Computed values

| Crystal | Space group | Case | Method | Remark | E_surf [J/m2] |
|---|---|---|---|---|---|
| (001) ordered Hf1.5Zr1.5Os surface | P4/mmm, #123 | - | r²SCAN | - | 1.5 |
| (20-21) CoRu7 surface | P-6m2, #187 | - | r²SCAN | - | 3.0 |
| (11-21) Ta4Ni4B3 surface | P-6m2, #187 | ISPIN = 1 | r²SCAN | - | 2.4 |
| (111) Zr2W3Si surface | P4332, #212 | - | r²SCAN | - | 2.6 |
| Ta3P | I-4 | (001) surface | r²SCAN | perhaps lowered by a distortion | 2.5 |
| (001) Co3Ni5 surface | P2/m, #10 | - | r²SCAN | - | 2.6 |
| (113) Zr3Re3OsBe2 surface | P4322, #95 | - | r²SCAN | - | 2.7 |
| HoCoNi2Be2 | Cmmm | (130) surface | r²SCAN | - | 2.3 |
| (0001) ZrTa2GaC2 surface | P63/mmc, #194 | - | r²SCAN | - | 2.5 |
| MnFeB2 | I41md | (114) surface | r²SCAN | - | 2.5 |
| (103) Ta3W2SiB2 surface | I4cm, #108 | - | r²SCAN | - | 3.4 |
| (041) Hf3P surface | Cmcm, #63 | - | r²SCAN | - | 2.1 |